{"compound": "indium zinc oxide (amorphous, 1 In per 2 Zn)", "system": "O atom (bonded to 1 In and 3 Zn; 2.92 Å from the defect) at an O vacancy holding two H (charge +2; as one H on metal and a hydroxyl; the missing O was bonded to 2 In and 2 Zn; nearest metals Zn at 1.9 Å, In at 2.4 Å, Zn at 2.7 Å, In at 2.7 Å and Zn at 3.1 Å)", "method": "r2SCAN meta-GGA", "remark": "not checked against measurements; a learned potential made the glass; without the cell's charged background, about 0.2 eV higher per unit of positive charge; with the core hole its sign may differ", "initial-state O 1s binding-energy shift (relative to its element's mean in the defect-free film) [eV]": 0.23, "initial-state O 1s binding-energy shift (relative to the same atom without the defect) [eV]": 0.24}
{"compound": "In-Ga-Zn oxide (amorphous, 1:4:1 metal atomic ratio)", "system": "O atom (bonded to 2 Ga and 1 Zn; 2.96 Å from the defect) at interstitial H (charge -1; as a hydroxyl; nearest metals Zn at 2.7 Å, In at 2.7 Å, In at 3.1 Å, Zn at 3.2 Å and Ga at 3.3 Å)", "method": "r2SCAN meta-GGA", "remark": "not checked against measurements; a learned potential made the glass; metals trap two of the electrons, and in HSE06 such forms are almost never as stable as charge +1; without the cell's charged background, about 0.2 eV higher per unit of positive charge; with the core hole its sign may differ", "initial-state O 1s binding-energy shift (relative to its element's mean in the defect-free film) [eV]": 0.26, "initial-state O 1s binding-energy shift (relative to the same atom without the defect) [eV]": 0.03}
{"compound": "amorphous Ga-Zn oxide (Ga:Zn = 2:1)", "system": "O atom (bonded to 2 Ga and 1 Zn; 2.76 Å from the defect) (the higher in shift of 2 such) at an O vacancy with one H 3.6 Å away (charge -1; as H on metal; the missing O was bonded to 2 Ga and 1 Zn; the metals nearest to the vacant site are Ga at 1.5 Å, Ga at 1.6 Å, Zn at 2.1 Å, Ga at 3.2 Å and Ga at 3.2 Å)", "method": "r2SCAN meta-GGA", "remark": "not checked against measurements; a learned potential made the glass; metals trap two of the electrons; includes a lasting rearrangement of the glass; without the cell's charged background, about 0.2 eV higher per unit of positive charge; with the core hole its sign may differ", "initial-state O 1s binding-energy shift (relative to its element's mean in the defect-free film) [eV]": -0.08, "initial-state O 1s binding-energy shift (relative to the same atom without the defect) [eV]": 0.06}
{"compound": "amorphous In-Ga oxide (In:Ga = 1:5)", "system": "O atom (bonded to 3 Ga; 2.51 Å from the defect) at an O vacancy holding two H (charge +2; as one H on metal and a hydroxyl; the missing O was bonded to 1 In and 2 Ga; nearest metals Ga at 1.8 Å, Ga at 1.9 Å, In at 2.3 Å, Ga at 3.1 Å and Ga at 3.3 Å)", "method": "r2SCAN meta-GGA", "remark": "not checked against measurements; a learned potential made the glass; without the cell's charged background, about 0.2 eV higher per unit of positive charge; with the core hole its sign may differ", "initial-state O 1s binding-energy shift (relative to its element's mean in the defect-free film) [eV]": 0.43, "initial-state O 1s binding-energy shift (relative to the same atom without the defect) [eV]": 0.47}
{"compound": "In-Ga-Zn oxide (amorphous, 1:3:6 metal atomic ratio)", "system": "O atom (bonded to 2 Ga and 1 Zn; 3.71 Å from the defect) at interstitial H (charge +1; as a hydroxyl; nearest metals Zn at 2.3 Å, Zn at 2.4 Å, Zn at 2.8 Å, Zn at 2.9 Å and In at 2.9 Å)", "method": "r2SCAN meta-GGA", "remark": "not checked against measurements; a learned potential made the glass; without the cell's charged background, about 0.2 eV higher per unit of positive charge; with the core hole its sign may differ", "initial-state O 1s binding-energy shift (relative to its element's mean in the defect-free film) [eV]": 0.41, "initial-state O 1s binding-energy shift (relative to the same atom without the defect) [eV]": 0.03}
{"compound": "indium gallium oxide (amorphous, 1 In per 1 Ga)", "system": "O atom (bonded to 1 In and 2 Ga; 3.49 Å from the defect) at interstitial H (charge +1; as a hydroxyl; nearest metals Ga at 2.5 Å, In at 2.7 Å, In at 2.7 Å, Ga at 2.8 Å and In at 3.1 Å)", "method": "r2SCAN meta-GGA", "remark": "not checked against measurements; a learned potential made the glass; without the cell's charged background, about 0.2 eV higher per unit of positive charge; with the core hole its sign may differ", "initial-state O 1s binding-energy shift (relative to its element's mean in the defect-free film) [eV]": 0.26, "initial-state O 1s binding-energy shift (relative to the same atom without the defect) [eV]": 0.39}
{"compound": "indium zinc oxide (amorphous, 1 In per 3 Zn)", "system": "O atom (bonded to 2 In and 2 Zn; 3.27 Å from the defect) at interstitial H (charge -1; as a hydroxyl; nearest metals Zn at 2.3 Å, Zn at 2.4 Å, Zn at 2.5 Å, Zn at 2.5 Å and Zn at 2.5 Å)", "method": "r2SCAN meta-GGA", "remark": "not checked against measurements; a learned potential made the glass; it may ionize in a larger cell; metals trap two of the electrons, and in HSE06 such forms are almost never as stable as charge +1; without the cell's charged background, about 0.2 eV higher per unit of positive charge; with the core hole its sign may differ", "initial-state O 1s binding-energy shift (relative to its element's mean in the defect-free film) [eV]": 0.16, "initial-state O 1s binding-energy shift (relative to the same atom without the defect) [eV]": 0.00}
{"compound": "amorphous form of Ga₂O₃", "system": "O atom (bonded to 2 Ga; to 3 Ga without the defect; 3.84 Å from the defect) at interstitial H (charge -1; as a hydroxyl; nearest metals Ga at 2.4 Å, Ga at 2.4 Å, Ga at 2.9 Å, Ga at 3.3 Å and Ga at 3.4 Å)", "method": "r2SCAN meta-GGA", "remark": "not checked against measurements; a learned potential made the glass; metals trap two of the electrons; includes a lasting rearrangement of the glass; without the cell's charged background, about 0.2 eV higher per unit of positive charge; with the core hole its sign may differ", "initial-state O 1s binding-energy shift (relative to its element's mean in the defect-free film) [eV]": -0.32, "initial-state O 1s binding-energy shift (relative to the same atom without the defect) [eV]": -0.36}
{"compound": "amorphous In-Ga-Zn oxide (In:Ga:Zn = 2:1:3)", "system": "O atom (neighbours Ga at 1.88 Å (which has 4 O), Zn at 2.00 Å (4 O), In at 2.14 Å (5 O), In at 2.38 Å (6 O)), defect-free, quenched sample 7", "method": "r2SCAN meta-GGA", "remark": "not checked against measurements; a learned potential made the glass", "initial-state O 1s binding-energy shift (relative to its element's mean in the defect-free film) [eV]": 0.28}
{"compound": "In-Ga-Zn oxide (amorphous, 3:1:2 metal atomic ratio)", "system": "O atom (bonded to 3 In and 1 Zn; 3.91 Å from the defect) at interstitial H (charge +1; as a hydroxyl; nearest metals In at 2.4 Å, In at 2.4 Å, Ga at 2.4 Å, Zn at 2.6 Å and Zn at 3.2 Å)", "method": "r2SCAN meta-GGA", "remark": "not checked against measurements; a learned potential made the glass; without the cell's charged background, about 0.2 eV higher per unit of positive charge; with the core hole its sign may differ", "initial-state O 1s binding-energy shift (relative to its element's mean in the defect-free film) [eV]": 0.28, "initial-state O 1s binding-energy shift (relative to the same atom without the defect) [eV]": 0.12}
{"compound": "amorphous In-Ga-Zn oxide (In:Ga:Zn = 2:3:1)", "system": "O atom (bonded to 1 In, 1 Ga and 1 Zn; to 2 In, 1 Ga and 1 Zn without the defect; 3.28 Å from the defect) at an O vacancy (charge 0; the missing O was bonded to 2 In and 2 Ga; nearest metals Ga at 1.7 Å, In at 1.9 Å, Ga at 2.6 Å, In at 2.7 Å and Ga at 3.6 Å)", "method": "r2SCAN meta-GGA", "remark": "not checked against measurements; a learned potential made the glass; with the core hole its sign may differ", "initial-state O 1s binding-energy shift (relative to its element's mean in the defect-free film) [eV]": -0.62, "initial-state O 1s binding-energy shift (relative to the same atom without the defect) [eV]": 0.04}
{"compound": "gallium zinc oxide (amorphous, 5 Ga per 1 Zn)", "system": "O atom (bonded to 2 Ga and 1 Zn; 3.95 Å from the defect) at an O vacancy (charge +2; the missing O was bonded to 2 Ga and 2 Zn; nearest metals Ga at 2.2 Å, Ga at 2.4 Å, Zn at 2.5 Å, Zn at 2.8 Å and Ga at 3.4 Å)", "method": "r2SCAN meta-GGA", "remark": "not checked against measurements; a learned potential made the glass; without the cell's charged background, about 0.2 eV higher per unit of positive charge; with the core hole its sign may differ", "initial-state O 1s binding-energy shift (relative to its element's mean in the defect-free film) [eV]": 0.07, "initial-state O 1s binding-energy shift (relative to the same atom without the defect) [eV]": 0.47}